r2SCAN+rVV10 run on bare TiN(100), reaction Hf(OiPr)4 → C12H27HfO4* + H* (by C-H scission, with the H going to the surface's N; Hf(OiPr)4 = tetraisopropoxohafnium), 1.78 nm² cell finished: Bader charge of the reacting Ti atom at the transition state = 1.86 e, Bader charge of the reacting N atom at the transition state = -1.71 e, Bader charge of the reacting C atom at the transition state = -0.36 e, Bader charge of the reacting H atom at the transition state = 0.36 e
r2SCAN+rVV10 run on chlorinated rutile TiO2(110) surface with 2.6 terminal and 2.6 bridging Cl atoms per nm², etch step *TiCl2 + *O + HF(g) + H2O(g) → *TiCl2-F + *O-H + H2O(g) (HF splitting its H-F bond over TiCl2 and O, with H2O as the proton's relay), at a site where one Ti atom starts bonded to O at 1.83, O at 1.84, O at 1.96, O at 2.01, Cl at 2.47, Cl at 2.50 Å, 1.15 nm² cell (remark: includes the strain of a crowded layer; sensitive to the slab's thickness; the saddle covers only a later part of the step) finished: Bader charge of the reacting Ti atom at the transition state = 2.32 e, Bader charge of the reacting F atom at the transition state = -0.75 e
r2SCAN+rVV10 run on bare C54-TiSi2(001) slab, reaction Ru(tmm)(CO)3 → Ru(tmm)(CO)2* + CO* (Ru(tmm)(CO)3 = tricarbonyl(trimethylenemethane)ruthenium) at a full inhibitor layer of pyridine (bound by pyridine → C5H4N* + H*; 3.8 per nm²), less one molecule per cell,, 1.57 nm² cell (remark: the slab has a lower form) finished: Bader charge of the reacting Ti atom at the transition state = 1.33 e, Bader charge of the reacting Si atom at the transition state = 0.21 e, Bader charge of the reacting Ru atom at the transition state = 0.49 e, Bader charge of the reacting C atom at the transition state = -0.21 e